Computed values

Calculations on a TeO2(101)/CaO2(001) junction with r2SCAN+rVV10 with HSE06 band edges yield a valence offset (film less substrate) of -0.87 eV and a conduction offset (film less substrate) of -1.86 eV.